First-principles data

2H-ZnS(10$\bar{1}$0) surface, d$_{slab}$ = 6.5 Å by PBE -> conduction band minimum below the vacuum level 3.32 eV [expt.: ZnS (phase not stated): electron affinity 4 eV]
In2GaN3 [Cmc21], (100) surface, 15.6 Å film by HSE06@PBE -> conduction band minimum below the vacuum level 4.69 eV
orthorhombic AgTlSe(0 1 0) surface [Pnma], d$_{slab}$ = 4.7 Å by PBE -> conduction band minimum below the vacuum level 2.92 eV
monoclinic SnSSe [C2/m], sheet, 3-layer slab by PBEsol+D3 -> conduction band minimum below the vacuum level 5.34 eV
monoclinic WSSe [C2/m], sheet, 2-layer slab by HSE06@PBE -> conduction band minimum below the vacuum level 3.50 eV
rhombohedral ZrSeTe [R3m], sheet, 3-layer slab by PBE -> conduction band minimum below the vacuum level 5.22 eV
Ge3Si [P3m1], (11-20) surface, 8.0 Å film, hydrogen-capped by HSE06 -> conduction band minimum below the vacuum level 3.08 eV
Tl3AsSe2S [Cm], (010) surface, 9.6 Å film by PBE -> conduction band minimum below the vacuum level 3.29 eV
In3P2As [P3m1], (11-20) surface, 6.4 Å film by PBE -> conduction band minimum below the vacuum level 4.44 eV
BiSbSeTe$_{2}$, sheet by r2SCAN+D3(BJ) -> conduction band minimum below the vacuum level 4.30 eV
rhombohedral GeSb$_{2}$Se$_{2}$Te$_{2}$ [R3m], sheet, 1 layer thick by vdW-DF-C09 (remark: doubtful) -> conduction band minimum below the vacuum level 4.86 eV
InSb, (110) film, ca. 9 Å thick by r2SCAN+rVV10 -> conduction band minimum below the vacuum level 3.84 eV
stishovite (SiO$_{2}$) [P4$_{2}$/mnm], (0 0 1) surface plane, d$_{slab}$ = 6.7 Å by HSE06@PBE -> conduction band minimum below the vacuum level 3.99 eV [expt.: SiO2 (amorphous): electron affinity 0.9 eV (298 K)]
monoclinic InGa$_{3}$Se$_{4}$ [P2$_{1}$/m], sheet, 3-layer slab by r2SCAN+D4 (remark: doubtful) -> conduction band minimum below the vacuum level 3.99 eV
monoclinic In$_{4}$AlAs$_{2}$Sb$_{3}$(0 1 0) surface [Cm], d$_{slab}$ = 4.5 Å by PBE+D3(BJ) -> conduction band minimum below the vacuum level 3.42 eV
orthorhombic HfSiO$_{4}$(0 1 0) surface [Cmmm], d$_{slab}$ = 13.0 Å by PBEsol -> conduction band minimum below the vacuum level 5.72 eV
3C-SiC [F-43m], (110) surface, 6.2 Å film, hydrogen-capped by PBEsol+D3(BJ) -> conduction band minimum below the vacuum level 2.80 eV
tetragonal PbSnO$_{2}$ [P4/nmm], sheet, 2-layer slab by r2SCAN+rVV10 -> conduction band minimum below the vacuum level 2.02 eV
monoclinic Ge$_{5}$SiAsP$_{5}$ [Cm], sheet, 2-layer slab by PBE+D3(BJ) (remark: doubtful) -> conduction band minimum below the vacuum level 4.30 eV
WS$_{2}$, sheet by optB88-vdW -> conduction band minimum below the vacuum level 3.91 eV
rhombohedral MnBiSbTe$_{4}$ [R3m], sheet, 2-layer slab by PBE+D3(BJ) -> conduction band minimum below the vacuum level 4.06 eV
rhombohedral Li$_{2}$NbBiO$_{6}$(11$\bar{2}$0) surface [R$\bar{3}$], d$_{slab}$ = 7.8 Å by HSE03 -> conduction band minimum below the vacuum level 5.76 eV
B1 ZnO(0 0 1) surface, d$_{slab}$ = 6.5 Å by PBE -> conduction band minimum below the vacuum level 4.46 eV [expt.: ZnO (P63mc): electron affinity 4.3 eV (n-type)]
Hf2ZrS2Se4 [Cm], sheet, 2 layers by r2SCAN+D3(BJ) (remark: doubtful) -> conduction band minimum below the vacuum level 5.04 eV